First-principles data

α-cristobalite SiO2(101) surface with 4.9 single silanol groups per nm², band of the Si-O stretch of O bonded to Si and Zr (one mode per cell) at the reacting site before the step Zr-O-H* + HfCl4 → Zr-O-HfCl3* + HCl (earlier: ZrCl4 binds at O-H and loses Cl as HCl, then H2O replaces the grafted group's Cl with OH, releasing HCl (three times)), 1.6 nm² cell / r2SCAN+rVV10 (remark: such values missed their lab check in r2SCAN+rVV10) / harmonic vibrational wavenumber ν̃: 1039 cm^-1 / ν̃_harm with H replaced by ²H: 1031 cm^-1